Bi<sub>4</sub>Li<sub>7</sub>Pt<sub>4</sub> (No. 215) / r2SCAN+rVV10 / width of the hyperbolic energy window: 0.00 eV / CIELAB chroma: 32 / lightness index L*: 65 / a* value: 30 / CIE 1976 colour parameter b*: 10 / lowest of the three principal plasma energies: 5.33 eV
K3BaMgSi (P4/nmm) / DFT-r2SCAN / width of the hyperbolic energy window: 0.00 eV / CIELAB chroma: 8 / lightness index L*: 57 / a* value: 7 / CIE 1976 colour parameter b*: -4 / lowest of the three principal plasma energies: 1.46 eV
CMo<sub>2</sub>SiV (No. 63) / DFT-r2SCAN / width of the hyperbolic energy window: 0.00 eV / CIELAB chroma: 1 / lightness index L*: 79 / a* value: 0.00 / CIE 1976 colour parameter b*: -1 / lowest of the three principal plasma energies: 3.68 eV
MoRe<sub>2</sub>Ti (No. 225) / DFT-r2SCAN / width of the hyperbolic energy window: 0.00 eV / CIELAB chroma: 2 / lightness index L*: 80 / a* value: 2 / CIE 1976 colour parameter b*: 0.00 / lowest of the three principal plasma energies: 3.93 eV
BiZr (No. 63) / r2SCAN+rVV10 / width of the hyperbolic energy window: 0.00 eV / CIELAB chroma: 3 / lightness index L*: 76 / a* value: 0.00 / CIE 1976 colour parameter b*: 3 / lowest of the three principal plasma energies: 1.91 eV
LiZn<sub>2</sub> (No. 141) / DFT-r2SCAN / width of the hyperbolic energy window: 0.00 eV / CIELAB chroma: 2 / lightness index L*: 86 / a* value: 0.00 / CIE 1976 colour parameter b*: -2 / lowest of the three principal plasma energies: 7.16 eV
NSbTh (No. 129) / r2SCAN+rVV10 / width of the hyperbolic energy window: 1.65 eV / CIELAB chroma: 14 / lightness index L*: 71 / a* value: 9 / CIE 1976 colour parameter b*: 11 / lowest of the three principal plasma energies: 1.19 eV
VCoB (Pnma) / DFT-r2SCAN / width of the hyperbolic energy window: 0.00 eV / CIELAB chroma: 2 / lightness index L*: 82 / a* value: 1 / CIE 1976 colour parameter b*: 2 / lowest of the three principal plasma energies: 3.16 eV